- B2 YRh (space group Pm-3m), dilute P solute: DFT-r2SCAN solution energy of P on the Rh site -1.81 eV, E_sol(P_Rh) at the solubility limit 1.60 eV, misfit volume of substitutional phosphorus on the rhodium sublattice 1.8 Å^3, solute–vacancy binding energy of P substituting for Rh 0.27 eV